First-principles data

Crystal  Space group  Theory  Formation energy [eV per atom]
Ag3VS4  P-43m  PBE  -0.41